Simulation summary

Task: estimate the TASK result for oxygen vacancy with incorporated sulfur near the interface between amorphous ZrO2 and the amorphous Al2O3 beneath it (a-Al2O3 side of interface 1, d = 0.1 Å) (remark: one site in one model; shallow levels aren't counted; the passivant doesn't stay bonded at the defect; includes a wider rearrangement of the stack; a more oxidized form may be more stable).
Answer: stable charge with the Fermi level at the VBM of amorphous ZrO2 6 e and stable charge with the Fermi level at the CBM of amorphous ZrO2 0.00 e